According to r²SCAN, Pb5C3Ge2 in P3m1, trigonal (4.5 GPa) has a volumetric strain of -8.220 %.

According to PBEsol, MgGeNSb in P3m1, trigonal (remark: without LO-TO splitting) has a highest-frequency Γ mode without LO–TO splitting of 650 cm-1.